| Crystal | Symmetry | Functional | ħω_p (Drude) [eV] |
|---|---|---|---|
| K₆HCl₃ | P3m1 | r2SCAN, from the optical spectrum | 2.16 |
| Li₂AuBi | Fm-3m | r2SCAN, from the optical spectrum | 7.18 |